Zr3TaN [Pm-3m]
functional: GGA-PBEsol
Poisson's ratio (Hill average): 0.279
longitudinal speed of sound in a polycrystal: 5.653 km/s
transverse speed of sound in a polycrystal: 3.132 km/s
elastic Debye temperature: 399.3 K

trigonal intermetallic In7SnPb [P312]
functional: PET-OMAD-S (machine-learned potential)
bulk modulus: 43 GPa

orthorhombic ordered Cs0.75Rb0.25CN [Fmm2]
functional: GGA-PBEsol
elastic Debye temperature: 115.8 K

trigonal hafnium tin selenide Hf2SnSe6 [P-3m1], +1.5% biaxial strain in (0001), no Poisson relaxation
functional: rVV10
remark: without LO-TO splitting
top optical phonon: 237 cm⁻¹

tetragonal intermetallic Sc2RuIn [P4/mmm]
functional: DFT-LDA
remark: doubtful: it includes the strain energy of another functional's geometry
energy of formation: -0.61 eV per atom

tetradymite (Bi2Te2S) [R-3m], +1.2% shear strain between [11-20] and [0001]
functional: r2SCAN+rVV10
remark: without LO-TO splitting
top optical phonon: 203 cm⁻¹

D019 SnMn3
functional: GGA-PBEsol
net moment: 1.25 μB per atom

rhombohedral indium gallium cadmium oxide InGaCdO4 [R3m], with the lattice vectors of InGaZnO4
functional: GW (G0W0@r2SCAN)
theoretical band gap: 2.63 eV